DFT results

r²SCAN run on cubic BaSrMgReO₆ in F4̄3m, +1.5% uniaxial strain along [001] finished: net magnetic moment μ = 0.10 μ_B/atom